First-principles data

formula & case & theory & remark & stable charge with the Fermi level at the VBM of monolayer MoS2 [e] & stable charge with the Fermi level at the CBM of monolayer MoS2 [e] \\
\hline
O dangling bond (backed by two Hf) near the interface of amorphous HfO$_{2}$ on monolayer MoS$_{2}$ & within non-crystalline HfO$_{2}$, 1.5 Å from interface no. 2 & r2SCAN+rVV10 & one site in one model; shallow levels aren't counted & 0.00 & -1 \\
O dangling bond with a single Si back neighbor near the interface of an amorphous SiO$_{2}$ film on monolayer MoS$_{2}$ & within non-crystalline SiO$_{2}$, 0.8 Å from interface no. 2 & r2SCAN+rVV10 & one site in one model; shallow levels aren't counted; includes a wider rearrangement of the stack & 1 & -1 \\